{"formula": "amorphous InGaZnO4 cooled from the melt at 3 K/ps", "case": "O atom (bonded to 1 In and 1 Ga at 1.78 to 2.04 Å), defect-free, quenched sample 8", "xc": "LAK on r²SCAN geometries", "remark": "such values missed their lab check; a learned potential made the glass", "quadrupole coupling C_Q of ¹⁷O [MHz]": -3.95}